substitutional Zn at the Σ5(310)[001] symmetric tilt grain boundary in fcc Cu, 1 Zn atom per 0.20 nm² of GB, loaded normal to the GB at 0 K, lateral dimensions fixed, 40-site bicrystal, minimum width 3.6 Å, GB spacing 12 Å, strain relative to the clean bicrystal length, tension positive / RPBE / normal traction at 0% strain -0.6 GPa / normal traction at 3% strain 3.5 GPa / normal traction at 6% strain 6.6 GPa / normal traction at 9% strain 9.4 GPa / normal traction at 12% strain 11.6 GPa / normal traction at 15% strain 12.6 GPa
(11-21)/[1-100] STGB of close-packed hexagonal Ru, 0 K tensile test normal to the GB at fixed cross section, bicrystal model with 40 sites, 4.7 Å smallest width and 13 Å GB spacing, plane waves up to 450 eV, elongation relative to the clean bicrystal, tension positive / DFT-r2SCAN (remark: not fully relaxed) / normal traction at 12.75% strain 24.5 GPa / normal traction at 13.5% strain 20.6 GPa / normal traction at 15% strain 24.0 GPa
Bi replacing Au at the Σ7 (321)[-111] symmetrical tilt grain boundary in face-centred cubic Au, 1 Bi atom per 0.32 nm² of GB, loaded normal to the GB at 0 K, lateral dimensions fixed, 44-site bicrystal, minimum width 5.1 Å, GB spacing 12 Å, strain relative to the clean bicrystal length, tension positive / DFT-r2SCAN / normal traction at 0% strain -3.9 GPa / normal traction at 3% strain 1.1 GPa / normal traction at 6% strain 4.6 GPa / normal traction at 9% strain 6.6 GPa / normal traction at 9.75% strain 6.9 GPa / normal traction at 10.5% strain 6.2 GPa
(101)[010] symmetric tilt grain boundary in C11b MoSi2, 0 K tensile test normal to the GB at fixed cross section, bicrystal model with 30 sites, 3.2 Å smallest width and 15 Å GB spacing, plane waves up to 450 eV, elongation relative to the clean bicrystal, tension positive / DFT-r2SCAN / normal traction at 16.5% strain 41.0 GPa
(11-21)/[1-100] STGB of close-packed hexagonal Ti, 0 K tensile test normal to the GB at fixed cross section, bicrystal model with 36 sites, 5.1 Å smallest width and 13 Å GB spacing, plane waves up to 450 eV, elongation relative to the clean bicrystal, tension positive / RPBE (remark: a lower structure of the boundary may exist; the cell's two boundaries interact) / normal traction at 0% strain -0.1 GPa / normal traction at 3% strain 4.1 GPa / normal traction at 6% strain 7.4 GPa / normal traction at 9% strain 10.0 GPa / normal traction at 12% strain 11.9 GPa / normal traction at 15% strain 13.4 GPa
perfect crystal of fluorite NiSi2, (113) planes pulled apart along their normal at 0 K, in-plane lattice constrained, no shear, smallest repeat cell with slip ruled out, positive for tension / DFT-PBEsol / normal traction at 0% strain -0.1 GPa / normal traction at 3% strain 6.2 GPa / normal traction at 6% strain 11.4 GPa / normal traction at 9% strain 15.5 GPa / normal traction at 12% strain 18.9 GPa / normal traction at 15% strain 21.7 GPa
substitutionally Th-doped Σ9 (221)[1-10] symmetric tilt boundary in fcc Ir, 1 Th atom per 0.45 nm² of GB, loaded normal to the GB at 0 K, lateral dimensions fixed, 76-site bicrystal, minimum width 5.4 Å, GB spacing 13 Å, strain relative to the clean bicrystal length, tension positive / RPBE (remark: not fully relaxed; a rearranged structure's, as it has already given way in part) / normal traction at 18% strain 13.0 GPa
Σ3 (111)[1-10] symmetric tilt grain boundary in fluorite CoSi2, 0 K tensile test normal to the GB at fixed cross section, bicrystal model with 30 sites, 3.8 Å smallest width and 15 Å GB spacing, plane waves up to 450 eV, elongation relative to the clean bicrystal, tension positive / RPBE (remark: a lower structure of the boundary may exist; the cell has a further fault beside this boundary) / normal traction at 0% strain -0.7 GPa / normal traction at 3% strain 7.7 GPa / normal traction at 6% strain 14.5 GPa / normal traction at 9% strain 19.4 GPa / normal traction at 12% strain 22.5 GPa / normal traction at 15% strain 24.6 GPa